Calculated properties

Formula & Symmetry & experimental value & Method & Remark & Result \\
\hline
Li$_2$TiV$_2$O$_6$ & #12 & - & r²SCAN+U & without scattering by spins & lattice thermal conductivity along the a axis at 300 K from the Boltzmann transport equation with r2SCAN+U 9.69 W/(m·K); b-axis κ$_L$ at 300 K from the phonon BTE with r2SCAN+U 4.42 W/(m·K); κ$_{ph}$ ∥ c (300 K, BTE, r2SCAN with Hubbard U) 5.05 W/(m·K); phonon thermal conductivity κ$_{ph}$ in the direction where it is highest, from the Boltzmann equation with r2SCAN+U at 300 K 9.70 W/(m·K); average lattice thermal conductivity of the isotopically pure crystal at 300 K (BTE, r2SCAN+U) 6.82 W/(m·K) \\
ScMn$_4$Ga$_4$Al$_4$ & #139 & - & r²SCAN & - & volume 15.1 Å3/atom \\
cadmium(II) telluride & - & band gap 1.44 eV (cubic, direct) & r²SCANh & - & computed band gap 1.65 eV \\
ZrTi$_2$O$_6$ & #1 & - & r²SCAN & - & ε$_∞$ 5.91; frequency of the softest optical mode at the Brillouin-zone center 65 cm⁻¹; highest phonon frequency at Γ with the non-analytical term correction 830 cm⁻¹; average frequency ω$_{avg}$ of the polar lattice vibrations 148 cm⁻¹ \\
MgHg$_2$Te$_3$ & #9 & - & r²SCAN & - & EPC constant λ at a p-type doping level of 0.1 holes/atom (r2SCAN) 0.34; Allen–Dynes log-average phonon frequency (0.1 holes/atom, r2SCAN) 4.9 meV; anisotropic T$_c$ at a doping of 0.1 holes per atom (r2SCAN) 0.0 K; superconducting T$_c$ at 0.1 holes/atom (r2SCAN) 0.0 K \\
Ag$_2$SnF$_8$ & #12 & - & HSE & - & computed band gap 2.56 eV \\
Ca$_2$PrZn & #139 & - & r²SCAN+rVV10 & - & shear modulus G 19 GPa; elastic modulus (E) 47 GPa \\
W$_3$NiB$_3$ & #63 & - & r²SCAN & - & density 14.85 g/cm^3; ΔE vs. competing phases -8 meV per atom; cohesive energy 7.17 eV/atom; N(E$_F$) 0.28 per eV per atom \\